Within r²SCAN, substitutional Cu on the Ni site at the Σ5(210)[001] symmetric tilt grain boundary of CsCl-type NiAl (5.45 solute atoms per nm²) is found to have a minimum Cu-Ni distance of 2.47 Å, a minimum Cu-Al distance of 2.48 Å, a shortest Cu-Cu contact of 2.86 Å, a QTAIM (Bader) atomic charge of the Cu solute of -1.10 e and a solute-induced expansion normal to the boundary (relative to the clean boundary) of 0.07 Å.
Within HSE06+D3(BJ)//r2SCAN+rVV10, an isolated Co atom adsorbed on the basal plane of single-layer 1T-PtS2 (remark: the same calculation in r2SCAN+rVV10 missed its lab check on metal adatoms; the program warned about an electronic state; may depend on the cell and k-mesh) is found to have an adatom binding energy relative to the free atom (negative = bound) of -1.431 eV.
Within ωB97M-V//ωB97X-D3(BJ), gaseous Ga(OH)(Me-amd)2 (name: bis(N,N'-dimethylacetamidinato)(hydroxo)gallium) (remark: not checked against measurements; the ion is at best metastable; a dipole-bound anion wouldn't show in this basis) is found to have an adiabatic electron affinity (rearranged anion) of -0.09 eV.
chlorine adatom on Si-terminated CoSi2(111) bearing 9.0 preadsorbed chlorine atoms per square nanometre (1.12 nm² cell) was studied in RPBE//rev-vdW-DF2 (remark: the same calculation in rev-vdW-DF2 missed its lab check on clean surfaces; the surface itself rearranges; the layer rearranges into a higher form than its reference, and a lower one may exist; may include a further rebuilding of the surface), where its binding energy to the surface (negative if bound) equals -1.73 eV and its ΔΔE_ads vs. clean surface (positive = weaker binding) equals 1.02 eV.
Within RPBE ΔSCF on r2SCAN+rVV10 geometries, a C atom (bonded to 3 H and C, and to Ti of the surface) of intact adsorbed SiH3(NiPr2) on pristine (001) facet of C54-type TiSi2 (coverage 0.64 per nm²) (remark: its lab check passed, but had no case like this; the thin slab distorts; the surface is metastable, as it has a lower form; a bond of the surface opens) is found to have a C 1s core-level binding energy (CLBE, Fermi-level reference, aligned to one measured peak) of 285.04 eV.
The band of the bend of OH bonded to Si (one mode per cell) at the reacting site before the step O-H* + SiMe3(NMe2) → O-SiMe3* + HNMe2 on α-quartz SiO2(10-10) with a vicinal silanol density of 7.6 nm⁻² (1.3 nm² cell) was studied in rev-vdW-DF2 (remark: such values missed their lab check in r2SCAN+rVV10), where its harmonic vibrational frequency equals 987 cm⁻¹.
The band of the antisymmetric Mo-O stretch of O bonded to Mo (one mode per cell) at the reacting site after the step O-H* + MoO2Cl2 → O-MoO2Cl* + HCl on TiN(111), with a full layer of O in the places of the next N, and H on one O in three (0.9 nm² cell) was studied in r2SCAN+rVV10 (remark: not checked against measurements; an idealized termination; the product may have lower forms), where its integrated IR absorption intensity per cell, polarised along the surface normal equals 0.4 km/mol.
Within HSE06-D3(BJ)//r2SCAN+rVV10, the etch step ClF(g) → Cl (on the site's neighbour Si and a further Si) + F (on the site's own Si), with the surface's Si-Si parted, and Si-Cl formed (the first reaction of ClF near the Si-Si dimer bond of (*Si)2(*SiCl)SiCl) on Cl/Si(100)-(2×1) with Cl-Si-Si-Cl dimers (1.18 nm² cell) (remark: r2SCAN+rVV10 missed its lab check on barriers; a state is metallic, and so sensitive to the k-mesh; another bond may react more easily; its electronic state is in doubt) is found to have an activation energy from the adsorbed state of 1.12 eV, an energy of the transition state with respect to the infinitely separated reactants of 0.95 eV and a ΔE‡_overall (maximum of E_j − E_i with state j after state i) of 1.12 eV.
[B(H3SiO4)2(OH)](aq) (trigonal planar, singlet, ligand bound by 2 O, protonated at O ×6; ligand, in any protonation state: silicate) was studied in ωB97M-V/SMD//B3LYP-D4 with no outer waters, where its orbital energy of the HOMO equals -11.553 eV, its orbital energy of the possibly diffuse LUMO equals 0.445 eV, its implicit-solvent free energy of solvation equals -113.3 kJ/mol and its molecular electric dipole moment equals 5.63 D.
Within PBEsol on HSE06 geometries, the Sr_Hf–F_O center in polar orthorhombic HfO2 (#29) (charge 0, spin 1/2, on the O site with 3 Hf at a mean 2.10 Å, about C1 symmetry) (remark: this charge is never the stable one; the electron may be partly the host's own) is found to have a total spin population on the F atoms of 0.00 electrons, a total spin population on the Hf atoms of -0.01 electrons, a total spin population on the O atoms of 0.99 electrons and a total spin population on the Sr atoms of 0.02 electrons.
HCHO* dissociation to HCO* + H* on O/Mo(110) with 10.7 O atoms/nm² (1.12 nm² cell) was studied in optB88-vdW//rev-vdW-DF2 (remark: not checked against measurements; the layer rearranges into a lower form than its reference; the layer has a lower arrangement that the search missed), where its reaction energy for separately adsorbed reactants and products equals -0.09 eV.
Within RPBE, an isolated Au atom adsorbed at the B-type ledge of Ti(0001) (triangular microfacet geometry) (remark: the same calculation in r2SCAN+rVV10 missed its lab check on metal adatoms) is found to have an adatom adsorption energy at the lower step edge, referenced to the isolated atom (negative if bound) of -3.865 eV.
H interstitial near the Si(110) interface with SiO2 (1.3 Å into the amorphous SiO2 from interface 1, bonded to 2 Si at charge +1, bonded to 1 Si at charge -1) was studied in r²SCAN (remark: one site in one model; its rebonding leaves an atom further out short of a bond; its depth differs with its charge; the same calculation in HSE06 missed its lab check), where its effective correlation energy U for defect charge q = 0 equals -0.28 eV.
Within GGA-PBEsol, diffusion of the Si vacancy along the coincidence interface of tetragonal WSi2(110) with Si-terminated 3C-SiC(111) (matched at 4:9 surface cells, rotated by 0.2°, SiC strained by -1.7% and -2.5%) (remark: the same calculation in r2SCAN missed its lab check; an idealized interface) is found to have an E_segr vs the same defect in bulk WSi2 (<0 = bound) of 0.20 eV.
Within LDA, HfO2 + 6.25 at.% Er (cation basis), orthorhombic Pbca, antipolar, with 1.56% of O sites empty to balance the dopant charge (clamped to the polar phase's (111) plane at +2% biaxial strain, in its own lowest orientation, one quasi-random Hf30Er2O63 cell) (remark: not checked against measurements; 4f levels left out) is found to have a calculated E_g (counting any defect levels) of 3.94 eV.
Within HSE06 ΔSCF, an Al atom (bonded to 4 O at 1.73 to 1.83 Å; 2.4 Å from the defect's centre; 0.8 Å into the amorphous Al2O3 from the interface) at an O vacancy with added H (charge +3; 1.2 Å into the amorphous In3GaZn2O8 from the interface) in a stack of Al2O3 on In3GaZn2O8 (both amorphous) (remark: atoms' shifts narrowly missed their lab check; one small model of the interface; includes a wider rearrangement of the stack; atoms move off their sites; the passivant doesn't stay bonded at the defect; the frozen core made Al's shifts 12% off in test molecules) is found to have a XPS binding-energy shift of Al 2p from the same atom's defect-free value of 2.06 eV.
Within r²SCAN, an O atom (bonded to 1 In and 2 Ga; 3.47 Å from the defect) at an O vacancy holding one H (charge -1; as H on metal; the missing O was bonded to 1 In, 2 Ga and 1 Zn; nearest metals Ga at 1.5 Å, Zn at 1.7 Å, In at 2.4 Å, Ga at 2.5 Å and Ga at 2.9 Å) in InGaZnO4 in the amorphous state (remark: not checked against measurements; a learned potential made the glass; it may ionize in a larger cell; metals trap two of the electrons, and in HSE06 such forms are almost never as stable as charge +1; without the cell's charged background, about 0.2 eV higher per unit of positive charge; with the core hole its sign may differ) is found to have an O 1s BE shift (initial state only) vs. mean O BE of the defect-free film of 0.28 eV and a change in the atom's initial-state O 1s binding energy on introducing the defect of 0.10 eV.
A Ga atom (bonded to 4 O and 1 H; to 4 O without the defect; 1.89 Å from the defect) at interstitial H (charge -1; as H on metal; nearest metals Ga at 1.5 Å, Ga at 1.9 Å, Ga at 2.8 Å, In at 3.0 Å and Ga at 3.1 Å) in a-In-Ga-O (cation ratio In:Ga = 1:2) was studied in r²SCAN (remark: such values missed their lab check; a learned potential made the glass; usually not the lowest form at this charge), where its ⁷¹Ga NMR quadrupolar coupling parameter C_Q equals 19.0 MHz and its quadrupolar asymmetry parameter η_Q equals 0.12.
Within TASK on r2SCAN geometries, ZnTe (space group F-43m) doped with Li to 1.1×10²¹ cm⁻³ (6.25% substitution of Zn) (periodic array of neutral dopants, at the undoped r2SCAN+rVV10 lattice, no spin-orbit coupling) (remark: not checked against measurements) is found to have an ε_v − ε_F of 0.239 eV and an ε_c − ε_F of 2.955 eV.
Within HSE06//r2SCAN+rVV10, the removal of one surface atom as GeH3(g) on Ge(111):H with one H on every top-layer Ge atom, plus 4.8 adsorbed H per nm² (1.25 nm² cell) (remark: not checked against measurements; a rebuilt layer, which a real surface needn't reach; an upper bound) is found to have an E_removal (easiest site found, any ligands from the surface) of 3.04 eV.
Within r2SCAN+rVV10, wurtzite-structure AlN containing 8.33 at.% zinc and 8.33 at.% titanium relative to total cations ((0001) film at -3% biaxial strain, one quasi-random Al40Zn4Ti4N48 cell, lowest unconstrained path found for polarization reversal in 48 formula units) (remark: not checked against measurements; may be too low) is found to have a ferroelectric switching barrier of 90.7 meV per formula unit.
polar orthorhombic HfO2 (space group Pca2_1) with 3.12% of the cations replaced by Mg and 6.25% by Nb (stress-free, one quasi-random Hf29Nb2MgO64 cell) was studied in r²SCAN (remark: not checked against measurements), where its VRH bulk modulus equals 210 GPa and its G_VRH equals 113 GPa.
Cl on S's site next to a vacancy of Mo in 2H-MoS2 (P63/mmc) (2H polytype, at the measured lattice, charge -3, atom: Cl with 2 Mo at 2.45 to 2.46 Å and 5 S at 3.08 to 3.17 Å, part of the defect) was studied in r²SCAN, where its Cl Bader charge q (ground state) equals -0.51 e.
An O atom (neighbours Ga at 1.87 Å (which has 4 O), Ga at 1.87 Å (4 O), Zn at 1.92 Å (4 O); 3.9 Å from the defect) at an O vacancy (charge 0; the missing O was bonded to 3 Ga; nearest metals Ga at 1.4 Å, Ga at 2.2 Å, Ga at 2.8 Å, Zn at 3.3 Å and Ga at 3.3 Å) in a-Ga-Zn-O (cation ratio Ga:Zn = 2:1) was studied in HSE06 ΔSCF on r2SCAN geometries (remark: not checked against measurements; a learned potential made the glass), where its O 1s core-level shift (CLS) from the mean O binding energy in the pristine film equals 0.72 eV.